Relaxed structures from a DFT study of the reaction AlH(CH3)2* → Al(CH3)2* + H* on Al-terminated Al3Ta(110) precovered with 8.6 CH3O per nm²

They can include metastable forms and reference structures, such as a clean host or a free molecule. Learned potentials proposed many of the starting structures, and made any amorphous part.

A slab (Al66C12H36O12Ta18), relaxed in rev-vdW-DF2 with the first 48 atoms held:
144
Lattice="10.8783 0 0 -2.7196 12.8247 0 0 0 27.5" pbc="T T F"
Al 1.36 2.138 6
Al 4.079 2.138 6
Al 6.799 2.138 6
Al 9.518 2.138 6
Al -1.36 6.412 6
Al 1.36 6.412 6
Al 4.079 6.412 6
Al 6.799 6.412 6
Al -1.36 10.687 6
Al 1.36 10.687 6
Al 4.079 10.687 6
Al 6.799 10.687 6
Al 0 0 7.36
Ta 2.72 0 7.36
Al 5.439 0 7.36
Ta 8.159 0 7.36
Ta 0 4.275 7.36
Al 2.72 4.275 7.36
Ta 5.439 4.275 7.36
Al 8.159 4.275 7.36
Al 0 8.55 7.36
Ta 2.72 8.55 7.36
Al 5.439 8.55 7.36
Ta 8.159 8.55 7.36
Al 1.36 2.138 8.72
Al 4.079 2.138 8.72
Al 6.799 2.138 8.72
Al 9.518 2.138 8.72
Al -1.36 6.412 8.72
Al 1.36 6.412 8.72
Al 4.079 6.412 8.72
Al 6.799 6.412 8.72
Al -1.36 10.687 8.72
Al 1.36 10.687 8.72
Al 4.079 10.687 8.72
Al 6.799 10.687 8.72
Ta 0 0 10.079
Al 2.72 0 10.079
Ta 5.439 0 10.079
Al 8.159 0 10.079
Al 0 4.275 10.079
Ta 2.72 4.275 10.079
Al 5.439 4.275 10.079
Ta 8.159 4.275 10.079
Ta 0 8.55 10.079
Al 2.72 8.55 10.079
Ta 5.439 8.55 10.079
Al 8.159 8.55 10.079
Al 1.353 6.39 11.44
Al 4.082 6.41 11.443
Al 4.071 10.657 11.394
Al 6.817 10.67 11.38
Al 1.366 2.146 11.456
Al 9.536 2.118 11.465
Al 4.094 2.176 11.519
Al 6.811 2.158 11.54
Al 6.779 6.409 11.457
Al 9.494 6.388 11.473
Al 1.351 10.668 11.463
Al -1.344 10.694 11.607
Ta 2.793 0.075 12.687
Ta -0.012 4.297 12.712
Ta 5.441 4.327 12.71
Ta 2.691 8.476 12.7
Ta 8.121 8.509 12.763
Al 2.744 12.754 12.751
Ta 5.451 12.774 12.796
Al 2.699 4.206 12.943
Al 8.16 4.221 12.93
Al 0 8.528 12.88
Al 5.387 8.512 12.906
Al -2.651 12.748 12.955
Al 4.014 10.649 14.031
Al 6.757 10.639 13.971
Al 9.467 2.098 14.234
Al 4.073 6.377 14.242
Al 6.796 6.384 14.24
Al 1.006 10.764 14.18
Al 1.505 1.984 14.26
Al 1.348 6.381 14.27
Al 9.486 6.356 14.287
O 5.429 2.794 14.624
Al 4.097 1.292 14.694
Al 6.847 1.419 14.668
Al -1.876 9.477 15.072
O 2.576 10.658 15.305
O 0.046 2.136 15.477
O 5.439 6.764 15.5
O -0.305 10.412 15.547
O 8.131 6.145 15.586
O 2.728 6.222 15.579
O -0.022 6.566 15.566
O 8.141 2.219 15.739
O 2.818 2.054 15.777
H 6.123 4.317 15.847
O 5.517 0.768 15.902
C 5.341 3.559 15.855
H 4.359 4.045 15.876
H 0.953 3.953 15.995
H 5.332 8.797 15.977
H 2.665 8.716 16.077
H -0.802 3.926 16.17
C 0.105 3.325 16.303
H 0.141 12.312 16.251
C 2.656 9.761 16.425
C 5.53 7.823 16.461
C -0.48 11.45 16.531
H 8.037 4.332 16.627
O 8.208 9.446 16.637
H -1.526 11.797 16.552
H 5.457 2.902 16.734
H 0.563 8.218 16.708
C 8.075 5.415 16.814
C -0.085 7.334 16.776
H -1.119 7.665 16.945
H 6.549 7.861 16.864
H 8.591 0.59 16.989
C 8.39 1.676 17.045
C 2.795 5.904 16.964
H 3.579 9.96 16.991
C 5.634 0.023 17.102
H 1.793 9.925 17.089
H 3.815 12.215 17.076
C 2.708 2.02 17.202
H 2.024 5.167 17.238
H 3.785 5.493 17.215
H 2.042 12.201 17.249
H 4.798 7.659 17.267
H 0.215 3.033 17.358
H 8.961 5.644 17.425
H 7.176 5.716 17.375
H 1.816 1.446 17.5
H 9.258 2.166 17.5
H -0.194 11.081 17.529
H 3.597 1.544 17.64
H 2.631 3.04 17.61
H 0.234 6.712 17.628
H 2.635 6.812 17.572
H 7.517 1.855 17.688
H 5.712 0.707 17.968
C 8.347 9.614 18.012
H 8.174 10.664 18.319
H -1.526 9.325 18.386
H 7.608 8.989 18.553
